We ran r²SCAN on the nitrogen–vacancy complex (N<sub>i</sub>–V<sub>Re</sub>) in orthorhombic Al<sub>6</sub>Re (Cmcm, #63) (remark: not checked against measurements) and found that its formation energy relative to the most stable N site in the extreme Al-rich limit, where a native defect has zero formation energy is 0.00 eV, its formation energy relative to the most stable N site in the extreme Re-rich limit, where a native defect has zero formation energy is 2.62 eV and its ΔE<sub>f</sub> relative to the most stable N site (midpoint chemical potentials) is 1.28 eV.

We ran PBEsol on interstitial nitrogen (N<sub>i</sub>) in trigonal Al<sub>3</sub>Cu<sub>2</sub> (P-3m1, #164) (forcing a single Cu atom off its regular site) (remark: not checked against measurements; a lower pair with a displaced host atom isn't counted) and found that its formation energy relative to the most stable N site in the extreme Cu-rich limit, where a native defect has zero formation energy is 0.00 eV, its formation energy relative to the most stable N site in the extreme Al-rich limit, where a native defect has zero formation energy is 0.31 eV and its ΔE<sub>f</sub> relative to the most stable N site (midpoint chemical potentials) is 0.11 eV.

When interstitial N next to a vacancy of Al in Al3Ta (I4/mmm) (vacancy on the 4d Al site, D022 structure) is calculated with r²SCAN (remark: not checked against measurements), the formation energy relative to the most stable N site in the extreme Al-rich limit, where a native defect has zero formation energy is 2.84 eV, the formation energy relative to the most stable N site in the extreme Ta-rich limit, where a native defect has zero formation energy is 0.62 eV and the ΔE<sub>f</sub> relative to the most stable N site (midpoint chemical potentials) is 1.19 eV.

When N substituting for Si in an off-center position in hexagonal NbSi<sub>2</sub> (niobium disilicide) (P6<sub>2</sub>22, #180) is calculated with PBEsol (remark: not checked against measurements), the formation energy relative to the most stable N site in the extreme Nb-rich limit, where a native defect has zero formation energy is 0.02 eV, the formation energy relative to the most stable N site in the extreme Si-rich limit, where a native defect has zero formation energy is 2.77 eV and the ΔE<sub>f</sub> relative to the most stable N site (midpoint chemical potentials) is 1.12 eV.